crystal  space group  case  functional  remark  quadrupole coupling eQVzz/h of ⁶⁹Ga [MHz]  field-gradient asymmetry η  net spin on the atom (in its Voronoi cell) [electrons]  net s spin on the atom (in its PAW sphere) [electrons]  net p spin on the atom (in its PAW sphere) [electrons]
monoclinic IGZO (InGaZnO4)  P2/m, #10  tungsten-for-indium substitution, Ga and Zn ordered in rows, charge +2, spin 1/2, on the In site with 6 O at a mean 2.19 Å, about Ci symmetry, nucleus: Ga with 5 O at 1.86 to 2.11 Å, 3.64 Å from the atom with the most spin, mean of 2 alike  HSE  sensitive to the k-mesh  21.8  0.05  0.003  0.002  0.002